Computed values

Q: What does r²SCAN give for Rh5Hf4Ca [P4/mmm]?
A: The wavelength of the dip in R(λ) is 450 nm and the R at the reflectance dip is 33 %.

Q: What does r2SCAN+rVV10 give for C2H10F10N2Np2 [C2/c]?
A: The net spin moment is 0.12 Bohr magnetons per atom.